DFT results

Nb<sub>2</sub>CN in P-3m1
functional: r2SCAN
DOS near E<sub>F</sub> (about ±0.4 eV): 0.389 states/eV per atom

Ti<sub>3</sub>CN<sub>2</sub> in Cmmm
functional: PET-MAD-S 1.6 (machine-learned potential)
remark: without LO-TO splitting
highest Γ-point phonon frequency: 612 cm⁻¹